At the DFT-PBEsol level, Ho4OsZn3 [Im-3m] (compare: mixture) (remark: 4f levels left out) shows a volume in PBEsol of 20.22 Å³ per atom and a formation energy in PBEsol of -0.321 eV per atom.

According to DFT-PBEsol, PbKIF2 [#107] (compare: structure) has a volume in PBEsol of 24.19 Å³ per atom and a formation energy in PBEsol of -2.022 eV per atom.

According to DFT-PBEsol, Sn2Ag3Y3Se8 [#166] (compare: mixture) has a volume in PBEsol of 23.86 Å³ per atom and a formation energy in PBEsol of -0.973 eV per atom.

According to DFT-PBEsol, Os2ReTa2Zr [#123] (compare: mixture) has a volume in PBEsol of 16.23 Å³ per atom and a formation energy in PBEsol of -0.387 eV per atom.

According to DFT-PBEsol, OsHfAs [#189] (compare: mixture) has a volume in PBEsol of 16.02 Å³ per atom and a formation energy in PBEsol of -0.595 eV per atom.

Experimentally, RbCN (Fm-3m) has a formation enthalpy of -117 kJ/mol (298.15 K). According to DFT-PBEsol, RbCN [Imm2] (compare: mixture) has a volume in PBEsol of 25.68 Å³ per atom and a formation energy in PBEsol of -0.204 eV per atom.